{"formula": "gas-phase reaction RuOF4 + (CH3)3CNH2 → RuO((CH3)3CNH)F3 + HF", "xc": "ωB97M-V//ωB97X-D3(BJ)", "remark": "this method missed its lab check on activation energies", "singlet TS enthalpy relative to isolated reactants (T = 298 K) [kJ mol⁻¹]": -52.4}